First-principles data

According to PBEsol, o-Hf0.75Zr0.25O2 (Pca2₁, polar) with 4.69% of O sites vacant and uncompensated (stress-free, Hf24Zr8O61 SQS supercell, one configuration) (remark: not checked against measurements) has a bulk modulus (Voigt–Reuss–Hill average) of 207 GPa and a Hill shear modulus, G_H of 104 GPa.
At the B3LYP-D4/C-PCM level, the second transition state in the aqueous cleavage of the Ga-O bond of Ga(OH)2(H2O)-OZn(OH)(H2O)2 (a cluster model of an oxide of In, Ga, Zn or Sn, such as IGZO or ITO) by HF (3 further explicit waters, etchant at 1 mol/L, a path on which the metal first binds the new group; at this point: Ga-O breaks) shows a d(Ga–O) for the bond to the leaving group of 2.821 Å and a magnitude of the imaginary vibrational frequency of 86 cm-1.
According to ωB97M-V//ωB97X-D3(BJ), the gas-phase dissociative ionization e⁻ + RuH2(PF3)3 → RuH(PF3)3⁺ + H + 2 e⁻ (remark: not checked against measurements) has a thermochemical reaction threshold ΔE(0 K) of 10.33 eV.
According to PBE0-D3(BJ), gaseous Ru(EtCp)2 has a static dipole moment of 0.11 D, a HOMO level of -5.91 eV, a theoretical HOMO/LUMO gap, ΔE(H-L) of 5.73 eV, a zero-point energy of 741.9 kJ/mol and a standard absolute entropy, 298 K of 490 J/(mol K).
At the r2SCAN level, polar o-ZrO2 with 12.5% of the cations replaced by Y and 3.12% of the O sites left vacant as compensation (ε_biax = +2%, (001) film, one Zr28Y4O62 SQS, monodomain, axes: 1 long, 3 along P (P = 0 in fluorite)) (remark: not checked against measurements; a more distorted form of the stress-free polar phase is lower) shows a piezoelectric modulus e33 of -1.63 C m⁻², a piezoelectric modulus e31 of -2.31 C m⁻², a piezoelectric modulus e32 of -1.65 C m⁻², a piezoelectric modulus e15 of -0.35 C m⁻² and a piezoelectric modulus e24 of 0.54 C m⁻².
According to LDA, La,Ti-codoped polar orthorhombic (Pca2_1) Hf0.5Zr0.5O2 with La on 12.5% and Ti on 6.25% of the cation sites and compensating vacancies on 3.12% of the O sites (zero pressure, single Hf13Zr13La4Ti2O62 SQS realization, lowest switching path found with all atoms free to move independently, 32 f.u.) (remark: not checked against measurements) has an energy barrier for polarization reversal of 33.7 meV per formula unit.
At the HISS level, interstitial H near the interface of HfO2/SiO2 on Si0.5Ge0.5(001) strained to Si (0.3 Å into the Si0.5Ge0.5 from interface 1, the upper (001) face of Si0.5Ge0.5 against SiO2, bonded to 1 Ge + 1 Si at charge +1, bonded to 1 Si at charge -1) (remark: one site in one model; a metastable level in HSE06; a lower state of another sort isn't counted; the same calculation in HSE06 missed its lab check) shows a +1/0 trap level above the Si0.5Ge0.5 valence band edge of 0.57 eV and a 0/-1 trap level above the Si0.5Ge0.5 valence band edge of 0.42 eV.
According to optB88-vdW//rev-vdW-DF2, adsorbed CH2C on W(110) (remark: the same calculation in rev-vdW-DF2 missed its lab check) has a formation energy relative to CH4(g) and H2(g) of 1.18 eV.
According to BEEF-vdW on rev-vdW-DF2 geometries, an ordered monolayer of the alkyne C14H26 (R-C≡CH → RCC* + ½ H2, R = dodecyl) on bare Co(0001) (5.44 molecules per nm², 2 per cell) (remark: not checked against measurements) has a reaction energy per molecule relative to the uncoated surface and gas-phase molecules (negative = favorable) of -1.87 eV and a Φ_bare of 5.14 eV.
At the r2SCAN level, an In atom (bonded to 5 O; 2.55 Å from the defect) at an O vacancy (charge +2; the missing O was bonded to 2 In and 2 Zn; nearest metals Zn at 1.7 Å, In at 2.6 Å, Ga at 3.0 Å, Zn at 3.1 Å and Zn at 3.2 Å) in amorphous 1:1:2 indium-gallium-zinc oxide (remark: such values missed their lab check, which had only other elements; a learned potential made the glass; includes a lasting rearrangement of the glass) shows a ¹¹⁵In nuclear quadrupole coupling constant (C_Q) of 120 MHz and an electric-field-gradient (EFG) asymmetry η of 0.82.
According to PBEsol ΔSCF on r²SCAN+rVV10 geometries, a Cl atom (in Cl4Mo; bonded to Mo, and to 3 Mo of the surface; one of 2 alike) of the adsorbed product of the step MoCl5 → MoCl4* + Cl* on bare Mo(110) surface (adsorbate coverage of 0.89 per nm²) (remark: not checked against measurements; the product may have lower forms) has a Cl 2p3/2 binding energy plus the adsorbate-free surface's work function minus the 2p3/2 binding energy of Cl bonded to H in gaseous HCl of -3.14 eV.
At the r²SCAN+rVV10 level, the etch step (*N)2(*NH)SiF + HCl(g) → (*N)2SiClF···*NH2 (HCl adding across the Si-N back bond (to *NH)) on β-Si3N4(0001) with a mixed termination of 6.0 NH and 6.0 F per nm² (simulation box with 1.50 nm² in-plane area) shows a Si-Cl distance at the transition state (a bond that the reaction forms) of 2.77 Å, a N-H distance at the transition state (a bond that the reaction forms) of 1.08 Å and a scissile Cl–H bond length in the transition structure of 1.92 Å.